First-principles data

With HSE12s, we obtain for the (010) surface of Ti₂Ta₄Nb [P1̄, No. 2] (d_slab = 18.3 Å) (remark: doubtful: it includes the strain energy of another functional's geometry) a surface energy of 2.65 J/m^2.

With MACE-MPA-0 (machine-learned potential), we obtain for H substituting for O (site 1 of 3) in SiO2 [Ama2] (1 in 32) a substitution energy of 5.43 eV.

With GGA-PBEsol, we obtain for the (11-20) surface of RuCo3 [P-6m2] (5.1 Å film) an average DOS within approximately ±0.2 eV of the Fermi level of 1.370 states/eV per atom, a spin polarisation near the Fermi level of -31.02 % and a largest atomic spin magnetic moment of 1.892 μ_B.

With HSE, we obtain for a (001) thin film of NbNi₂ (~11 Å thick, indexed on the ordered crystal's axes, outermost Nb replaced by W) an average DOS within approximately ±0.2 eV of the Fermi level of 0.492 states/eV per atom.